Computed values

formula; space group; system; method; remark; result
Ti8PbGe3; #44; P = 5 GPa; DFT (LDA); -; density of states within about 0.4 eV of the Fermi energy 0.841 states/eV per atom
CaPd2Sn; R-3m; -; DFT-r2SCAN; -; "a-axis length 4.596 angstrom; c-axis lattice parameter 13.94 angstrom; ρ 7.258 g/cm^3; average nearest-neighbor distance ⟨dNN⟩ 2.758 angstrom"
Si3GeTe4I4; #1; -2.25% equibiaxial strain in (010), other strain components zero; PET-OMat-S+D3(BJ) (machine-learned potential); -; "strain energy per atom 4.628 meV atom⁻¹; average of the two in-plane principal stresses (tension taken as positive) -1.020 GPa"
MnPtCu2; #139; -; PBEsol+DMFT; -; calculated bandgap 0.00 eV
Sc6InN7; #148; -; r2SCAN+rVV10; -; directionally averaged hole effective mass (harmonic mean) 0.452 mₑ
HfZr2; #191; ε_biax = -1% in the (0001) plane; SevenNet-l3i5 (machine-learned potential); -; min. optical phonon freq. at Γ (imag. as negative) 27.61 1/cm
Cu3TaS2Te2; #35; P = 2 GPa; DFT-r2SCAN; without LO-TO splitting; top zone-centre optical mode 408 1/cm
B2Ga2Al3As7; #160; -; PET-MAD-S 1.6 (machine-learned potential); -; mean atomic volume 20.2 Å³ per atom
YRu2P2; #139; -; DFT-PBEsol; -; "ρ 7.689 g/cm^3; average nearest-neighbor distance ⟨dNN⟩ 2.478 angstrom; a-axis length 4.007 angstrom; c-axis lattice parameter 9.494 angstrom; mean bond length between the Y site and its 16 nearest neighbours 3.089 angstrom"
BeO; #136; ε_[001] = -0.5%, uniaxial; DFT-r2SCAN; -; average transverse strain 0.118 %
Ge3SiO8; #65; -; rigid-ion Morse (force field); -; mean atomic volume 9.1 Å³ per atom
K2PbSeSO8; #160; -; DFT-HSE06; -; highest Gamma-point phonon wavenumber of the calculated cell 1153 1/cm
RbVI6; #12; -; DFT-PBEsol; -; mean atomic volume 39.6 Å³ per atom
NiV; #221; -; r2SCAN+rVV10; -; mean atomic volume 12.3 Å³ per atom
ScLu2TaO7; #63; -; DFT-r2SCAN; -; mean atomic volume 12.3 Å³ per atom
Be5STe4; #160; +2% equibiaxial strain in (10-10), other strain components zero; DFT-PBEsol; without LO-TO splitting; top zone-centre optical mode 564 1/cm